First-principles data

| Formula | Symmetry | System | Functional | Strain energy per atom [meV/atom] | Average in-plane stress (tensile positive) [GPa] |
|---|---|---|---|---|---|
| Ti$_{6}$CN$_{5}$ | C2/m | +3% (001) biaxial strain | GFN1-xTB (tight binding) | 21.41 | 10.77 |